DFT results

At the SevenNet-l3i5 (machine-learned potential) level, Y₄NiGa₃ (space group Imm2, No. 44) shows a minimum optical phonon frequency ω_min at the Γ point (imaginary modes negative) of 42.10 1/cm.
At the DFT-r2SCAN level, V2Au3Zn (space group P4/mmm) shows a V/N of 16.0 Å3/atom.